Calculated properties

fcc copper, migration of the Ru_{Cu}–V_{Cu} pair, path: the lowest for long-range travel by RPBE => diffusion energy barrier 1.22 eV
gas-phase dissociative ionization e⁻ + GeMe → Ge + CH3⁺ + 2 e⁻ by PBE0-D3(BJ)//ωB97X-D3(BJ) (remark: not checked against measurements; an atom's spin-orbit lowering may be too small) => thermodynamic threshold (T = 0 K) 12.59 eV
gas-phase reaction Si(CH3)3(OC(CH3)(CHC(CH3)(O))) → Si(CH3)3(OH) + CH3C(O)CHCCH2 by r2SCAN-D4//PBE0-D3(BJ) (remark: the same calculation in ωB97M-V missed its lab check on main-group barriers) => Eyring activation enthalpy at 298 K (single step) 292.3 kJ mol⁻¹
amorphous In-Ga-Zn-O (In:Ga:Zn = 1:1:4), O atom (neighbours Ga at 1.91 Å (which has 4 O), Ga at 1.91 Å (4 O), Zn at 2.08 Å (4 O), In at 2.31 Å (5 O)), pristine, quenched model 2 by r2SCAN ΔSCF (remark: not checked against measurements; a learned potential made the glass) => core-electron binding energy shift ΔCEBE of O 1s from the O mean in the defect-free film 0.82 eV
o-hafnium(IV) oxide [Pca21, no. 29], Si_{Hf} defect, lowest-energy configuration for each charge state by HSE06 (remark: not checked against measurements) => acceptor ionization energy (0/-1) 4.96 eV, dε(0/-1)/dP, referenced to the VBM 36 meV/GPa, pressure coefficient of the depth of the (0/-1) charge transition level below the conduction band edge -27 meV/GPa
the gas-phase reaction SiCl3(NC4H8) → SiCl3 + NC4H8, NC4H8: pyrrolidino by a collision-limit estimate on PBE0-D3(BJ) (remark: not checked against measurements) => log10 of an upper bound on the high-pressure rate constant in s⁻¹ at 200 °C -22.5, log10 of an upper bound on the high-pressure rate constant in s⁻¹ at 300 °C -15.2, log10 of an upper bound on the high-pressure rate constant in s⁻¹ at 400 °C -10.0
one Ga atom on free-standing pristine monolayer 1H-WSe2 by HSE06+rVV10 on r2SCAN+rVV10 geometries (remark: not checked against measurements) => energy barrier for passing through the monolayer from the landing site 3.42 eV
InGaZnO4 (amorphous), O atom (of a hydroxyl; neighbours Ga at 1.86 Å (which has 5 O), In at 2.17 Å (6 O); H at 1.035 Å; 1.03 Å from the defect) at interstitial H (charge +1; as a hydroxyl; nearest metals Ga at 2.3 Å, Zn at 2.6 Å, In at 2.8 Å, In at 2.9 Å and In at 3.0 Å), 1 eV smearing, energy calibration from the experimental ZnO peak position by r2SCAN with a full core hole (remark: such values missed their lab check; a learned potential made the glass; includes a lasting rearrangement of the glass) => O K-edge absorption onset at a cross section of 0.25 Mb 533.24 eV, O K-edge XAS centroid (528–548 eV) 539.63 eV, O K-edge XAS peak position (1st of 2 peaks) 536.0 eV, energy of the 2nd of 2 maxima in the oxygen K-edge X-ray absorption spectrum 540.4 eV
isolated neutral Ar–Os diatomic system, lowest electronic state located, positive if the negative end points away from Os by scalar-relativistic r2SCAN => net electric dipole at a pair distance of 0.7 Å 0.86 D, net electric dipole at a pair distance of 0.8 Å 2.80 D, net electric dipole at a pair distance of 0.9 Å -0.03 D, net electric dipole at a pair distance of 1 Å -0.30 D, net electric dipole at a pair distance of 1.1 Å 0.44 D, net electric dipole at a pair distance of 1.2 Å 0.62 D
amorphous In-Ga oxide (In:Ga = 1:1), In atom (bonded to 6 O at 2.09 to 2.43 Å), defect-free, quenched sample 4 by r2SCAN (remark: such values missed their lab check, which had only other elements; a learned potential made the glass) => ¹¹⁵In quadrupole coupling C_Q (eQV_zz/h) -162 MHz, η (EFG) 0.67
Si0.5Ge0.5(100), with OH on each dimer's Si and H on its Ge, on alternate sides of the row, etch step (*Ge)2(*GeH)Si(OH) + HBr(g) → (*Ge)2(*GeH)SiBr + H2O(g) (HBr replacing OH), at the Si that starts bonded to O at 1.66, Ge at 2.39, Ge at 2.39 and Ge at 2.46 Å, whose 1.66 Å bond breaks, 1.22 nm² cell by transition-state theory on RPBE//r2SCAN+rVV10 (remark: r2SCAN+rVV10 missed its lab check on barriers; one random arrangement of the alloy) => base-10 logarithm of the reaction rate in s⁻¹ per unoccupied site, starting from the gaseous reactant at 1 Torr and 25 °C -12.0, base-10 logarithm of the reaction rate in s⁻¹ per unoccupied site, starting from the gaseous reactant at 1 Torr and 250 °C -5.9, base-10 logarithm of the reaction rate in s⁻¹ per unoccupied site, starting from the gaseous reactant at 1 Torr and 600 °C -2.7
(0001)-oriented β-Si3N4 with surface concentrations of 6.0 × 10¹⁴ NH2/cm² and 6.0 × 10¹⁴ NH/cm², C atom (bonded to H, O and 2 C; one of 4 alike) of intact adsorbed Ti(OiPr)4, θ = 0.67 nm⁻² by r2SCAN on r2SCAN+rVV10 geometries => ground-state QTAIM charge of C 0.58 e, C Bader charge (core-hole state, incl. hole charge) -0.54 e, Bader electron gain ΔN of the adsorbate in response to core ionization (overestimates the transferred charge) 0.08, highest minus lowest initial-state C 1s core-level shift (CLS) among like atoms 0.21 eV
wurtzite GaN with Y on 8.33% of the cation sites, (0001) film at +3% biaxial strain, one quasi-random Ga44Y4N48 cell by LDA (remark: not checked against measurements) => thickness-extensional coupling factor squared, k_t² 7.4 %
the reaction Mo(N(CH3)2)2* → Mo(N(CH3)2)* + N(CH3)2* on Mo(111) by RPBE//rev-vdW-DF2 => activation energy (Ea) relative to the adsorbed reactant state 0.41 eV
trinickel carbide [R-3c, no. 167], cell and coordinates from the r²SCAN meta-GGA by HSE06 => Fermi velocity averaged over the Fermi surface 4.29 ×10⁵ m/s
organosilicate glass (SiCOH) with CH3/Si = 1/3 (Si30C10O55H30 model), one H2 molecule, static geometry at the minimum-energy site of one simulation cell, centre 2.97 Å from the closest atom of the guest-free glass, closest contact H···O = 2.78 Å by r2SCAN+rVV10 (remark: the glass is a bond-switching model) => harmonic wavenumber ν̃ of the highest-frequency guest mode in a rigid glass matrix 4360 cm-1, 2nd highest harmonic frequency of the guest (host atoms fixed) 230 cm-1, harmonic vibrational frequency of the guest's 3rd highest mode with the glass atoms frozen 190 cm-1, 4th highest harmonic frequency of the guest (host atoms fixed) 170 cm-1, 5th highest harmonic frequency of the guest (host atoms fixed) 130 cm-1